When Ag2HgSnS2Se2 (Fmm2) (+2.4% biaxial strain in the (001) plane) is calculated with PBEsol (remark: without LO-TO splitting), the highest-frequency Γ mode without LO–TO splitting is 296 cm-1.
When KYLuF₇ (Amm2, no. 38) is calculated with MS-PBEl (remark: doubtful: the cell and its end members may not have kept one structure), the enthalpy of mixing ΔH_mix from the Cmmm end members KY₂F₇ and KLu₂F₇ is 0.905 meV atom⁻¹.
We ran DSH+SOC on Ag₅BrI₄ (I4/mmm, no. 139) (+2% (110) biaxial strain) and found that its calculated minimum direct band gap is 3.477 eV.
When VWC (P31m) is calculated with PBEsol (remark: without LO-TO splitting), the highest-frequency Γ mode without LO–TO splitting is 742 cm-1.
We ran r2SCAN+D3(BJ) on Ag₃Al₂GaS₆ (P31m, no. 157) (remark: doubtful) and found that its effective mass of electrons is 0.43 m₀.
We ran r2SCAN+rVV10 on CoCu₂SiSe₄ (I-42m, no. 121) (remark: not the ground state) and found that its cell volume per atom is 20.5 Å3/atom.
We ran PBEsol on TiIrZnAl (F-43m, no. 216) and found that its reciprocal of the direction-averaged inverse hole effective mass is 0.657 m₀, its G_H is 51.01 GPa, its Young's modulus (Voigt–Reuss–Hill average) is 140.1 GPa, its C11 is 200.1 GPa and its C12 is 176.6 GPa.
We ran HSE03 on AgAuBr₂Cl₂ (P-1, no. 2) (-3% (001) biaxial strain) and found that its calculated minimum direct band gap is 1.175 eV.
We ran HSE06 on Pt₂SiGe₃ (P3m1, no. 156) and found that its cell volume per atom is 21.4 Å3/atom.
We ran LDA on AgMg₂GaO₄ (I-42m, no. 121) (strained +3.38% in shear between [001] and [100]) and found that its calculated VBM–CBM gap is 0.85 eV.
We ran r2SCAN on CdZnS₂ (P3m1, no. 156) (+2% (0001) biaxial strain) and found that its elastic strain energy is 5.653 meV atom⁻¹ and its avg. in-plane stress (+ = tension) is 2.104 GPa.
When LiFeF6 (R-3) (on the lattice of LiOsF6) is calculated with PBEsol, the lowest optical phonon frequency at Γ (imaginary shown as negative) is 41.96 cm-1.
When HfZr₄VN₆ (P3m1, no. 156) is calculated with LDA (remark: not the ground state; doubtful: it includes the strain energy of another functional's geometry), the formation energy is -2.01 eV/atom.
When Sr₃NiO₄ (R-3c, no. 167) is calculated with r2SCAN, the cell volume per atom is 15.4 Å3/atom.
When AlGa₃TiO₈ (Cm, no. 8) (under an applied pressure of 5 GPa) is calculated with r2SCAN, the calculated VBM–CBM gap is 3.10 eV.
When dicopper tin trisulfide (Imm2, no. 44) (-2% (001) biaxial strain) is calculated with PBEsol+D3(BJ), the density of states within about 0.2 eV of the Fermi energy is 0.057 states/eV per atom.
When Ba2SbH (P4/nmm) is calculated with LDA, the effective mass of electrons is 0.15 m₀.
We ran PBEsol on LiBS2 (I-42d) and found that its elastic Debye temperature θ_D is 543.6 K.
We ran TM on TiRu2P2 (I4/mmm) and found that its calculated VBM–CBM gap is 0.00 eV.
When In6AlSb7 (I-4m2) is calculated with AM05, the calculated VBM–CBM gap is 0.00 eV.
When Co₄Si (I4/m, no. 87) (under uniaxial strain of -1.5% in the [001] direction) is calculated with MACE-MPA-0 (machine-learned potential), the elastic strain energy is 1.202 meV atom⁻¹ and the stress along the uniaxial loading direction (positive for tension) is -2.377 GPa.
We ran WC on VW₃ (P4/mmm, no. 123) (remark: doubtful: it includes the strain energy of another functional's geometry) and found that its formation energy is -0.08 eV/atom.
We ran BLYP on ScLaSi₂ (Amm2, no. 38) and found that its formation energy is -0.55 eV/atom.
When LuZrPd₂Sb₂ (P-3m1, no. 164) (cell parameters taken from LaZrPd₂Sb₂) is calculated with PBEsol, the lowest optical phonon frequency at Γ (imaginary shown as negative) is -72.67 cm-1.